L11 CoPt (space group R-3m, No. 166), (11-20) surface plane, slab thickness = 6.8 Å
functional: PBEsol
density of states within about 0.2 eV of the Fermi level: 1.355 states/eV per atom
spin polarisation near the Fermi level: -60.40 %
largest spin moment on one atom: 2.021 μB

NiAs2, thin (111)-oriented layer, thickness of about 10 Å, with substitution of the outermost As by Sb
functional: PBEsol
density of states within about 0.2 eV of the Fermi level: 0.639 states/eV per atom

Ag (space group R-3m, No. 166), (0001) surface plane, slab thickness = 21.0 Å
functional: revPBE
density of states within about 0.2 eV of the Fermi level: 0.295 states/eV per atom

CoFe (space group Cmme), (010) surface, 8.1 Å film
functional: PBE
density of states within about 0.2 eV of the Fermi level: 1.102 states/eV per atom
spin polarisation near the Fermi level: -70.74 %
largest spin moment on one atom: 2.730 μB

Zr2PtNi (space group P21/m), (010) surface, 6.3 Å film
functional: PBE
density of states within about 0.2 eV of the Fermi level: 1.030 states/eV per atom

CsCl-type RuHf, (110) surface plane, slab thickness = 6.8 Å
functional: PBE
density of states within about 0.2 eV of the Fermi level: 0.619 states/eV per atom

ZnGeAs2 (space group R3m, No. 160)
functional: PBE
density of states within about 0.2 eV of the Fermi level: 0.156 states/eV per atom
mean Fermi velocity: 4.834 10⁵ m/s

MoW2 (space group C2/m, No. 12), (100) surface plane, slab thickness = 19.1 Å
functional: LDA
density of states within about 0.2 eV of the Fermi level: 0.763 states/eV per atom

HfMo2Si6 (space group C222)
functional: PBEsol
density of states within about 0.2 eV of the Fermi level: 0.284 states/eV per atom

orthorhombic Cu2GeSe3, (010) surface plane, slab thickness = 5.9 Å
functional: PBEsol
remark: doubtful
density of states within about 0.2 eV of the Fermi level: 0.243 states/eV per atom

LiMg2 (space group P63/mmc), (0001) surface, 7.6 Å film
functional: PBE
remark: doubtful
density of states within about 0.2 eV of the Fermi level: 0.522 states/eV per atom

Al, (110) film, about 7 Å thick, with In for the outermost Al
functional: PW91
density of states within about 0.2 eV of the Fermi level: 0.505 states/eV per atom

CdHg (space group R-3m, No. 166), (11-20) surface plane, slab thickness = 10.6 Å
functional: PBEsol
density of states within about 0.2 eV of the Fermi level: 0.377 states/eV per atom

NbTa2Ge6 (space group C222, No. 21)
functional: optB88-vdW
density of states within about 0.2 eV of the Fermi level: 0.379 states/eV per atom

Zr2HfN3 (space group I4/mmm, No. 139), (110) surface plane, slab thickness = 9.1 Å
functional: PBE
density of states within about 0.2 eV of the Fermi level: 0.360 states/eV per atom

rutile MoO2 (space group P42/mnm), (100) surface, 11.5 Å film
functional: PBEsol
density of states within about 0.2 eV of the Fermi level: 0.724 states/eV per atom
spin polarisation near the Fermi level: 8.28 %
largest spin moment on one atom: 0.698 μB

PtSb2 (space group P-3m1, No. 164), (11-20) surface plane, slab thickness = 3.9 Å
functional: PBE
density of states within about 0.2 eV of the Fermi level: 0.344 states/eV per atom

Ta2MoSi6 (space group C222), (001) surface, 13.1 Å film
functional: PBEsol
density of states within about 0.2 eV of the Fermi level: 0.601 states/eV per atom

In2AuSb2 (space group P2/c, No. 13), (001) surface plane, slab thickness = 8.6 Å
functional: r2SCAN
density of states within about 0.2 eV of the Fermi level: 0.342 states/eV per atom

TiVC2 (space group P4/mmm), (110) surface, 6.3 Å film
functional: LDA
density of states within about 0.2 eV of the Fermi level: 0.272 states/eV per atom

NiMoWTi (space group F-43m, No. 216)
functional: PBE
density of states within about 0.2 eV of the Fermi level: 1.281 states/eV per atom
mean Fermi velocity: 2.588 10⁵ m/s
shear modulus (Hill average): 71.48 GPa
Young's modulus (Hill average): 192.9 GPa
elastic constant C11: 276.4 GPa
elastic constant C12: 181.3 GPa

PdHf2 (space group I4/mmm, No. 139), (100) surface plane, slab thickness = 6.5 Å
functional: r2SCAN+D3(BJ)
density of states within about 0.2 eV of the Fermi level: 0.592 states/eV per atom

AlNiRuTi (space group P4mm, No. 99), (110) surface plane, slab thickness = 8.7 Å
functional: PBEsol
density of states within about 0.2 eV of the Fermi level: 0.497 states/eV per atom

TiZrN2 (space group P4/mmm), (110) surface, 8.8 Å film
functional: r2SCAN
density of states within about 0.2 eV of the Fermi level: 0.422 states/eV per atom

Fe3Co2Ni (space group Cmmm)
functional: PBE
density of states within about 0.2 eV of the Fermi level: 0.990 states/eV per atom
spin polarisation near the Fermi level: -72.41 %
largest spin moment on one atom: 2.738 μB

AlNi, thin (110)-oriented layer, thickness of about 8 Å, with substitution of the outermost Al by Si
functional: PBE
density of states within about 0.2 eV of the Fermi level: 0.470 states/eV per atom

CoCuLaGe2 (space group I-4m2, No. 119), (100) surface plane, slab thickness = 6.2 Å
functional: PBEsol
density of states within about 0.2 eV of the Fermi level: 0.709 states/eV per atom

SnNiLaH2 (space group P63/mmc, No. 194), (11-20) surface plane, slab thickness = 6.7 Å
functional: PBE
density of states within about 0.2 eV of the Fermi level: 0.614 states/eV per atom

GaNiRuTi (space group P4mm, No. 99), (110) surface plane, slab thickness = 6.5 Å
functional: PBEsol
density of states within about 0.2 eV of the Fermi level: 0.490 states/eV per atom

Hf4CN (space group Cmmm, No. 65)
functional: PBEsol
density of states within about 0.2 eV of the Fermi level: 0.466 states/eV per atom

YB2, (11-20) film, about 10 Å thick, with Hf for the outermost Y
functional: LDA
density of states within about 0.2 eV of the Fermi level: 0.553 states/eV per atom

TiPtSi2 (space group Pmn21)
functional: PBEsol
density of states within about 0.2 eV of the Fermi level: 0.427 states/eV per atom